Simulation summary

ordered Sn$_{0.5}$Ge$_{0.25}$Si$_{0.25}$Te$_{2}$ in Pmmm / r2SCAN+rVV10 (remark: doubtful: it includes the strain energy of another functional's geometry) / formation energy per atom 0.2 eV/atom
HfGeO$_{4}$ in P$\bar{4}$m2 / GGA-PBE / computed minimum direct band gap 1.179 eV
LaYGa$_{2}$O$_{6}$ (lanthanum yttrium gallium oxide) in P4/mmm / GGA-PBE / computed energy gap 3.0 eV
NbMoN2 in Pmm2 / PET-OMat-S (machine-learned potential) / average volume per atom 11 Å3/atom